Simulation summary

Task: estimate the RPBE//rev-vdW-DF2 result for the reaction CH3O* → HCHO* + H* on Si-terminated ZrSi2(021) (axes c < a < b) (remark: not checked against measurements).
Answer: reaction energy (each species adsorbed separately) 0.45 eV

Q: What does ωB97M(2)//PBE0-D3(BJ) give for the gas-phase reaction [GaBr3]2 → 2 GaBr3?
A: The dissociation enthalpy at 298 K is 84.2 kJ/mol.